First-principles data

| formula | symmetry | case | observed | theory | calculated band-gap energy [eV] |
|---|---|---|---|---|---|
| vacancy-ordered double perovskite rubidium hexabromostannate | Fm-3m | (111) facet, 12.3 Å film | - | PW91 | 1.48 |
| Hf2TiSe6 | R-3 | sheet, 2 layers | - | PW91 | 0.00 |
| wurtzite aluminium phosphide | - | (10-10) facet, 10.0 Å film | bulk AlP (zincblende, F-43m): band gap 2.45 eV (298 K, indirect) | PBE | 1.82 |
| zinc-blende AlAs | F-43m | (110) surface, 10.0 Å film | bulk AlAs (F-43m): band gap 2.16 eV (298 K) | vdW-DF | 1.19 |